Computed values

zircon-type hafnium orthosilicate, H interstitial defect paired with a H interstitial defect, charge -1, spin 1/2, about C2 symmetry, nucleus: O with 1 Si at 1.70 Å and 2 Hf at 2.10 to 2.22 Å, 2.57 Å from the atom with the most spin, mean of 2 alike
functional: PBEsol on HSE06 geometries
remark: this charge is never the stable one
¹⁷O hyperfine coupling (Axx + Ayy + Azz)/3: -15.0 MHz
anisotropic ¹⁷O hyperfine coupling constant b (A∥ = a + 2b): -2.94 MHz
¹⁷O quadrupolar coupling constant CQ: -2.77 MHz
N↑ − N↓ in the atom's Voronoi cell: 0.022 electrons

α-quartz silicon dioxide [P3221, No. 154], vacancy on the O sublattice paired with substitutional Mg on the Si site, charge -1, spin 1/2, about C1 symmetry, nucleus: O with 1 Si at 1.55 Å and 1 Mg at 1.82 Å, 4.28 Å from the atom with the most spin
functional: DD-PBE0 on HSE06 geometries
¹⁷O hyperfine coupling (Axx + Ayy + Azz)/3: -2.73 MHz
anisotropic ¹⁷O hyperfine coupling constant b (A∥ = a + 2b): -1.18 MHz
¹⁷O quadrupolar coupling constant CQ: -2.55 MHz
N↑ − N↓ in the atom's Voronoi cell: 0.007 electrons

monoclinic HfO2 [P21/c], Al on Hf's site next to N on O's site, charge +1, spin 1/2, on the O site with 3 Hf at a mean 2.08 Å, about C1 symmetry, nucleus: O with 1 Al at 1.87 Å and 2 Hf at 2.07 to 2.10 Å, 2.47 Å from the atom with the most spin
functional: DFT-HSE06
remark: this charge is never the stable one
¹⁷O hyperfine coupling (Axx + Ayy + Azz)/3: -20.1 MHz
anisotropic ¹⁷O hyperfine coupling constant b (A∥ = a + 2b): -5.20 MHz
¹⁷O quadrupolar coupling constant CQ: -1.72 MHz
quadrupole asymmetry parameter: 0.57
N↑ − N↓ in the atom's Voronoi cell: 0.031 electrons
s-projected spin magnetization within the atom's PAW sphere: 0.002 electrons

alpha-aluminum oxide, H interstitial defect paired with substitutional F on the O site, charge +1, spin 1/2, about C1 symmetry, nucleus: O with 4 Al at 1.86 to 2.00 Å and 1 H at 2.00 Å, 2.0 Å from the atom with the most spin
functional: DD-PBE0 on HSE06 geometries
remark: this charge is never the stable one
¹⁷O hyperfine coupling (Axx + Ayy + Azz)/3: -49.7 MHz
anisotropic ¹⁷O hyperfine coupling constant b (A∥ = a + 2b): -12.1 MHz
¹⁷O quadrupolar coupling constant CQ: 2.27 MHz
N↑ − N↓ in the atom's Voronoi cell: 0.066 electrons

β-Ga2O3 [C2/m], Zn on Ga's site, charge 0, spin 1/2, on the Ga site with 4 O at a mean 1.84 Å, about Cs symmetry, nucleus: O with 1 Zn at 2.02 Å and 2 Ga at 2.04 to 2.05 Å, with the most spin
functional: DD-PBE0 on HSE06 geometries
¹⁷O hyperfine coupling (Axx + Ayy + Azz)/3: -53.4 MHz
anisotropic ¹⁷O hyperfine coupling constant b (A∥ = a + 2b): -130 MHz
¹⁷O quadrupolar coupling constant CQ: -13.9 MHz
N↑ − N↓ in the atom's Voronoi cell: 0.883 electrons

4H-SiC [P63mc], interstitial O, 4H polytype, charge +1, spin 1/2, about Cs symmetry, nucleus: O with 1 C at 1.39 Å and 2 Si at 1.76 Å, part of the defect, 1.39 Å from the atom with the most spin
functional: DFT-HSE06
¹⁷O hyperfine coupling (Axx + Ayy + Azz)/3: -3.44 MHz
anisotropic ¹⁷O hyperfine coupling constant b (A∥ = a + 2b): -10.1 MHz
¹⁷O quadrupolar coupling constant CQ: 9.99 MHz
quadrupole asymmetry parameter: 0.31
N↑ − N↓ in the atom's Voronoi cell: 0.054 electrons
site-projected net spin of p character (PAW sphere): 0.032 electrons

bixbyite In2O3 [Ia-3], Al on In's site, charge +1, spin 1/2, on the In site with 6 O at a mean 2.19 Å, about C2 symmetry, nucleus: O with 1 Al at 1.93 Å and 2 In at 2.33 to 2.34 Å, with the most spin, mean of 2 alike
functional: r2SCAN on HSE06 geometries
remark: in a test radical the isotropic part was over 25% off the all-electron value
¹⁷O hyperfine coupling (Axx + Ayy + Azz)/3: -81.3 MHz
anisotropic ¹⁷O hyperfine coupling constant b (A∥ = a + 2b): -70.9 MHz

InGaZnO4 [P2/m], Co on Ga's site, Ga and Zn ordered in rows, charge 0, spin 2, about Cs symmetry, nucleus: O with 1 Co at 1.87 Å, 1 Ga at 1.89 Å and 1 Zn at 2.01 Å, 1.87 Å from the atom with the most spin, mean of 2 alike
functional: DFT-HSE06
¹⁷O hyperfine coupling (Axx + Ayy + Azz)/3: -16.6 MHz
anisotropic ¹⁷O hyperfine coupling constant b (A∥ = a + 2b): -3.33 MHz
¹⁷O quadrupolar coupling constant CQ: 4.58 MHz
quadrupole asymmetry parameter: 0.37
N↑ − N↓ in the atom's Voronoi cell: 0.190 electrons
s-projected spin magnetization within the atom's PAW sphere: 0.009 electrons

monoclinic ZrO2 [P21/c], F on O's site next to interstitial H, charge +1, spin 1/2, on the O site with 3 Zr at a mean 2.09 Å, about C1 symmetry, nucleus: O with 4 Zr at 2.17 to 2.25 Å, 2.21 Å from the atom with the most spin
functional: DD-PBE0 on HSE06 geometries
remark: this charge is never the stable one
¹⁷O hyperfine coupling (Axx + Ayy + Azz)/3: -0.77 MHz
anisotropic ¹⁷O hyperfine coupling constant b (A∥ = a + 2b): -3.16 MHz
¹⁷O quadrupolar coupling constant CQ: -0.82 MHz
N↑ − N↓ in the atom's Voronoi cell: 0.041 electrons

anatase TiO2 [I41/amd], Cu on Ti's site, charge 0, spin 3/2, about C2v symmetry, nucleus: O with 2 Ti at 1.92 Å and 1 Cu at 1.97 Å, 1.97 Å from the atom with the most spin
functional: DD-PBE0 on HSE06 geometries
remark: a lower, rearranged state exists
¹⁷O hyperfine coupling (Axx + Ayy + Azz)/3: -17.1 MHz
anisotropic ¹⁷O hyperfine coupling constant b (A∥ = a + 2b): -11.6 MHz
N↑ − N↓ in the atom's Voronoi cell: 0.209 electrons

HfZrO4 [Pc], vacancy of O, polar orthorhombic phase, Hf and Zr in alternate (001) planes, charge +1, spin 1/2, on the O site with 1 Hf and 2 Zr at a mean 2.11 Å, about C1 symmetry, nucleus: O with 2 Zr at 2.11 to 2.36 Å and 2 Hf at 2.18 to 2.19 Å, 4.5 Å from the atom with the most spin
functional: DD-PBE0 on HSE06 geometries
¹⁷O hyperfine coupling (Axx + Ayy + Azz)/3: -10.1 MHz
anisotropic ¹⁷O hyperfine coupling constant b (A∥ = a + 2b): -3.86 MHz
¹⁷O quadrupolar coupling constant CQ: -0.87 MHz
N↑ − N↓ in the atom's Voronoi cell: 0.061 electrons

ZnO (zinc(II) oxide), H interstitial defect paired with a vacancy on the Zn sublattice, charge 0, spin 1/2, about C1 symmetry, nucleus: O with 3 Zn at 2.00 to 2.01 Å, with the most spin
functional: PBEsol on HSE06 geometries
¹⁷O hyperfine coupling (Axx + Ayy + Azz)/3: -15.2 MHz
anisotropic ¹⁷O hyperfine coupling constant b (A∥ = a + 2b): -51.5 MHz
¹⁷O quadrupolar coupling constant CQ: -2.47 MHz
N↑ − N↓ in the atom's Voronoi cell: 0.360 electrons